{"compound": "the first transition state in the aqueous cleavage of the Si-O bond of Si(CH3)2(OH)-OH (a cluster model of a low-k organosilicate) by HF2⁻", "system": "3 further explicit waters, etchant at 1 mol/L, associative path; at this point: Si-F forms and H transfer", "method": "B3LYP-D4/C-PCM", "silicon–oxygen separation along the bond to the leaving group [Å]": 1.751, "imaginary-mode frequency νi (magnitude) [cm⁻¹]": 139, "silicon–fluorine separation along the forming bond [Å]": 2.287, "attack angle relative to the bond to the leaving group [deg]": 172}
{"compound": "Al", "space_group": "Fm-3m, cubic", "system": "free-standing (111) slab, 1.38 nm thick,, 6 atomic layers, 300 K, current along [1-21]", "method": "r²SCAN", "remark": "not checked against measurements", "ballistic conductance normalised to width [G₀/nm]": 25.7, "ballistic conductance per unit cross-sectional area [×10¹⁵ S/m²]": 1.44, "Sharvin conductance per unit area relative to the bulk value": 1.01, "conductivity relative to bulk at the same constant relaxation time": 0.842}
{"compound": "gaseous Rh(allyl)(CO)", "system": "name: (allyl)(carbonyl)rhodium", "method": "ωB97M-V without VV10//ωB97X-D3(BJ)", "molecular dipole moment [D]": 1.85}
{"compound": "amorphous InGaZnO4 with 6.9 OH per nm²", "system": "band of the O-H stretch of weakly hydrogen-bonded OH bonded to Ga (one mode per cell), 1.2 nm² cell", "method": "rev-vdW-DF2", "remark": "such values missed their lab check in r2SCAN+rVV10; one small patch, and a learned potential made the glass", "harmonic frequency [cm⁻¹]": 3665}
{"compound": "monoclinic (P21/c) Hf0.5Zr0.5O2", "system": "clamped to the polar phase's (111) plane at +1% biaxial strain, in its own lowest orientation, one quasi-random Hf16Zr16O64 cell", "method": "r²SCAN", "remark": "not checked against measurements", "average low-frequency dielectric constant at constant strain": 20.0, "static permittivity normal to the film at fixed strain, with its long axis at about 55° to the film's normal, its twofold axis at about 55° to the film's normal and the normal within its obtuse angle": 21.3, "orientationally averaged ε∞": 4.88, "lowest principal static κ at fixed strain": 17.1, "middle eigenvalue of the static dielectric tensor at fixed strain": 21.0, "largest eigenvalue of the static dielectric tensor at fixed strain": 22.0}
{"compound": "gaseous Ta(NEtMe)⁻", "system": "anion of: (ethylmethylamido)tantalum", "method": "ωB97M-V//ωB97X-D3(BJ)", "spin degeneracy of the electronic ground state": 4}
{"compound": "amorphous-phase Nb2O5", "system": "reaction Nb-O + H2O → Nb-OH + H-O of one molecule with one Nb-O bond, at one 1.91 Å bond picked as typical, with the attacked Nb bonded to 5 O, and the leaving O to 2 Nb at an angle of 151° to the bond", "method": "transition-state theory on r²SCAN+rVV10", "remark": "not checked against measurements; a learned potential made the glass; other bonds change too; may be several orders of magnitude too high; the search is unsure in glasses with a metal; includes the molecule's move from another atom, where it may react more easily; the attacked bond doesn't fully break; no tunnelling or back reaction", "log₁₀ k (k in s⁻¹, from the reactant complex, 25 °C)": -10.5}
{"compound": "dried a-SiO2 with strained, exposed Si sites and 1.4 free OH/nm²", "system": "reaction B2H6 → B2H5* + H* (in which further bonds part too, opening one of the surface's Si-O bonds), 1.45 nm² cell, gas at 10 Pa", "method": "transition-state theory on ωB97M-V//r²SCAN+rVV10", "remark": "r2SCAN+rVV10 missed its lab check on sticking probabilities; one patch of a glass that a learned potential made; other bonds change too; the product can fall back, so it assumes a further step that takes 1 s; the slab has a lower form", "lg(r_net / s⁻¹) per site, competing pathways excluded, T = 150 °C": -3.1, "lg(r_net / s⁻¹) per site, competing pathways excluded, T = 250 °C": -2.3, "lg(r_net / s⁻¹) per site, competing pathways excluded, T = 350 °C": -1.8, "lg(r_net / s⁻¹) per site, competing pathways excluded, T = 450 °C": -2.1}
{"compound": "intermetallic IrAl", "space_group": "Pm-3m, cubic", "system": "O at a vacancy trap on the Al sublattice, O next to 4 Al and 1 Ir, one Ir atom moved from its own site to a site of Al", "method": "r²SCAN", "remark": "the real crystal is probably full of vacancies, unlike this ideal one", "net Bader charge of oxygen [e]": -1.59, "volume of the O atom's Bader basin [Å3]": 10.8}
{"compound": "ferroelectric orthorhombic HfO2", "system": "V_Hf-V_O, charge -3, spin 1/2, on the O site with 3 Hf at a mean 2.10 Å, about C1 symmetry, nucleus: O with 2 Hf at 1.93 to 1.99 Å, 3.16 Å from the atom with the most spin", "method": "HSE", "remark": "the electron may be partly the host's own", "isotropic part of the ¹⁷O hyperfine tensor [MHz]": -10.3, "anisotropic part b of the ¹⁷O hyperfine interaction (A∥ = a_iso + 2b) [MHz]": -1.46, "¹⁷O quadrupolar coupling constant CQ [MHz]": -0.95, "asymmetry parameter η": 0.68, "spin density integrated over the atom's Voronoi cell [electrons]": 0.037, "l = 0 projected spin population in the atom's PAW sphere [electrons]": 0.001}
{"compound": "single gas-phase pair of neutral V and Co atoms", "system": "lowest electronic state found, spin-unrestricted", "method": "scalar-relativistic r²SCAN", "expectation value of the S² operator with the atoms 1.8 Å apart": 3.10}
{"compound": "β-Si3N4(0001) with surface group densities of 6.0 nm⁻² (OH) and 6.0 nm⁻² (NH)", "system": "acetylacetone (enol) adsorbed, 1.50 nm² cell", "method": "transition-state theory on optB88-vdW//r²SCAN+rVV10", "remark": "not checked against measurements; the slab has a lower form", "Arrhenius Ea for molecular desorption at 250 °C [eV]": 0.77, "log10 of the first-order rate constant for molecular desorption in s⁻¹ at 150 °C": 7.9, "log10 of the first-order rate constant for molecular desorption in s⁻¹ at 250 °C": 9.7, "log10 of the first-order rate constant for molecular desorption in s⁻¹ at 350 °C": 10.9, "log10 of the first-order rate constant for molecular desorption in s⁻¹ at 450 °C": 11.7}